[HSE06] BaSn2Te3 in Pmc21, (110) surface, 8.2 Å film: electron affinity χ = 3.1 eV
[HSE03+SOC] Zr2Ni4GaSb(10-10) in P-3m1, 7.1 Å slab: theoretical electronic band gap = 0.0 eV
[PBEsol] TaWMo2 in Immm: DOS near EF (about ±0.2 eV) = 0.417 states/eV per atom, mean Fermi velocity ⟨vF⟩ = 7.692 10⁵ m/s, G_Hill = 122.5 GPa, VRH Young's modulus = 319.8 GPa, VRH Poisson's ratio = 0.305, polycrystalline longitudinal elastic wave velocity vl = 5.484 km/s
[WC] Mo3W3Si2 in R32: formation energy per atom = -0.2 eV per atom
[PBEsol] Hf2ZrTiIr8Zn4 in Imm2: DOS near EF (about ±0.4 eV) = 0.340 states/eV per atom, excess enthalpy over a mechanical mixture of I-4m2 HfTiIr4Zn2 and I-4m2 HfZrIr4Zn2 = 3.679 meV/atom
[r²SCAN] In3GaAs4 in Amm2, Ge substitutional on As (site 4 of 5), 1-in-16 replacement: substitution energy = 1.4 eV
[HSEsol] Zr3NbBi(001) in C2/m, 11.0 Å slab: work function Φ = 4.2 eV
[HSE06] Cu3SbS4 in Pmn21, Te substituting for Sb, 1 in 4: DOS near EF (about ±0.4 eV) = 0.253 states/eV per atom
[r²SCAN] CaLaIr4AsP3 in Imm2: mass per unit volume = 10.18 g/cm^3, average nearest-neighbor distance = 2.522 Å, a = 5.604 Å, b lattice parameter = 5.605 Å, lattice parameter c = 23.17 Å, average nearest-neighbor distance around P (CN = 4) = 2.348 Å
[r2SCAN+D3(BJ)-ATM+SOC] Mo3S2Se3Te in Cm, 2D form, 1 layer thick: theoretical electronic band gap = 1.5 eV
[PET-OMat-S (machine-learned potential)] Ge5SSe3Te(11-20) in R3m, 5.9 Å slab: surface energy per unit area = 0.3 J m⁻²
[r²SCAN] Ca2Sc2AlSe6 in C2/m: atomic volume = 24 Å3/atom
[LDA] LaTeO4F in C2/m: me* = 0.85 m₀
[r²SCAN] CaSnBr4 in C2/m, neutral Ca vacancy, 36-atom cell, from the pure elements (remark: doubtful: it includes the strain energy of another functional's geometry): E_form = 6.3 eV
[PBEsol+DMFT] dimanganese boride in I4/mcm, Mg substitutional on Mn, 1-in-16 replacement: maximum PM-phase persistent d-shell moment = 1.084 μ_B, highest instantaneous on-site magnetic moment of the d electrons = 2.229 μ_B
[PET-OMAD-S (machine-learned potential)] Ag2Cu3(001) in P4/nmm, 16.4 Å slab: surface energy per unit area = 1.2 J m⁻²
[r²SCAN] Cu4Zn3 in R-3, Ga substitutional on Zn, 1-in-12 replacement: a = 10.90 Å, lattice parameter c = 5.028 Å, mean distance between the dopant and its 8 nearest neighbours = 2.519 Å, relative change in mean atomic volume = 0.318 %
[rev-vdW-DF2] Nb3Ir in Pm-3n, Re substituting for Nb, 1 in 24 (remark: doubtful: it includes the strain energy of another functional's geometry): substitution energy = 0.5 eV
[PBEsol] kesterite CZTS, Na substitutional on Cu (site 2 of 2), 1-in-8 replacement: theoretical electronic gap between occupied and empty levels = 0.187 eV
[r2SCAN+SOC] Mg2Au in Pnma, neutral Au antisite on the Mg site (site 2 of 2), 24-atom cell, Au-rich growth conditions (remark: doubtful: it includes the strain energy of another functional's geometry): E_form = -0.8 eV
[PET-OMAD-S (machine-learned potential)] Sc6IrSb2 in P-62m: lowest zone-centre optic mode frequency (negative when imaginary) = 65.12 cm⁻¹
[PBEsol+D3] MgHgSe2 in Cm: theoretical electronic band gap = 0.9 eV
[DD-RSH-CAM] MgZn3Se2Te2 in P3m1, Fe substitutional on Zn (next to 1 Se and 3 Te), 1-in-12 replacement: theoretical electronic gap between occupied and empty levels = 2.051 eV, total magnetic moment per cell = 4 μ_B, largest local spin magnetic moment μ_spin = 3.711 μ_B
[vdW-DF-C09] RbLiSe(100) in P4/nmm, 11.4 Å slab (remark: doubtful: it includes the strain energy of another functional's geometry): surface energy per unit area = 0.5 J m⁻²